DFT results

When the In2OTi6 (110) surface (space group C2/m) (TiIn-terminated, with 2 Ti beneath) is calculated with r²SCAN, the work function is 4.26 eV.
We ran r²SCAN on the (10-10) surface of PdPt3Cu2 (space group P-3m1) (ending in Pt (out of PtCu) over Cu (out of PtCu) and PdPt) and found that its work function is 5.24 eV.
We ran r²SCAN on the (001) surface of Ru4Al13 (space group C2/m) (ending in half a plane of Al over Al) and found that its work function is 4.32 eV.
When the CuNi3 (0001) surface (space group R-3m) (Ni-terminated, with Ni and Ni beneath) is calculated with r²SCAN, the work function is 4.85 eV.
When the (0001) surface of SmCuSn (space group P63mc) (ending in half a plane of Sm over Sn) is calculated with r²SCAN, the work function is 2.40 eV.
We ran r²SCAN on the (0001) surface of MnPdSi (space group P-62m) (ending in Pd3Si2 over Mn3Si) and found that its work function is 4.82 eV.
When the B2NiPt3 (20-1) surface (space group C2/m) (Pt-terminated, with PtB beneath) is calculated with r²SCAN, the work function is 5.16 eV.
We ran r²SCAN on the AuBa (101) surface (space group Pnma) (Ba-terminated, with AuBa beneath) and found that its work function is 2.21 eV.
We ran r²SCAN on the IrRh3Sb4Sr2 (001) surface (space group P-4m2) (Sb-terminated, with RhIr beneath) and found that its work function is 4.39 eV.
We ran r2SCAN+U on the BaCuFeLuO5 (103) surface (space group P4mm) (O-terminated, with Cu, a half-occupied layer of O and LuO beneath) and found that its work function is 4.54 eV.
We ran r²SCAN on the (112) surface of LaPtGe (space group I41md) (ending in Pt over La) and found that its work function is 3.57 eV.
We ran r²SCAN on the C4Hf8N (0001) surface (space group R-3m) (terminated by 4 Hf, with 4 C beneath) and found that its work function is 4.70 eV.